Crystal, Symmetry, System, Method, Remark, Result
MgCd4S3TeSe, "Cm, no. 8", -, r2SCAN, -, CBM effective mass 0.15 m_0
CuGePSe, "R3m, no. 160", "(11-20)-oriented surface, 9.6 Å thick film", HSE06, -, theoretical minimum direct band gap 0.789 eV
Sc2NS, P63/mmc, -, optB88-vdW, -, mean density of states in a window of roughly ±0.4 eV centred on E_F 0.371 states/eV per atom
Ti3ZrN2, "Amm2, no. 38", "neutral vacancy on the titanium sublattice (V_Ti) (site 2 of 2), 24-atom supercell", HSE12, -, mean density of states in a window of roughly ±0.4 eV centred on E_F 0.337 states/eV per atom
Na3Cs3As2, "R-3m, no. 166", "neutral interstitial lithium atom (Li_i), 32-atom cell, μ_i = μ_i(pure element)", PET-OMat-S (machine-learned potential), -, energy of formation -0.22 eV
CoSn2, I4/mcm, "Ni substituting for Co, 1 in 8", HSE06, -, mean density of states in a window of roughly ±0.4 eV centred on E_F 0.331 states/eV per atom
BiCaBa2O6, "R-3, no. 148", -, PBEsol, -, mean density of states in a window of roughly ±0.4 eV centred on E_F 0.824 states/eV per atom
Pd3La2Ge5, "C2/c, no. 15", "neutral germanium-on-palladium antisite (Ge_Pd) (5-fold site), 40-atom supercell", HSE06, -, mean density of states in a window of roughly ±0.4 eV centred on E_F 0.265 states/eV per atom
Al2Ga3PAs4, "P1, no. 1", "neutral aluminum-on-arsenic antisite (Al_As) (site 4 of 4), 30-atom supercell", r2SCAN+rVV10, doubtful, net μ_spin per cell 0.134 Bohr magnetons; maximum atom-resolved spin moment 0.019 Bohr magnetons
GaLiK2As2, "Cmce, no. 64", "(1 1 0)-oriented surface, 9.6 Å thick film", HISS, -, ionization energy 3.65 eV
Al2ZnCu2, "Pmmn, no. 59", "(1 0 0)-oriented surface, 4.1 Å thick film", HSE06, -, vacuum work function 4.38 eV
Pt3Ni, -, "(100) film, about 8 Å thick, with W for the outermost Ni", PBEsol, -, vacuum work function 5.55 eV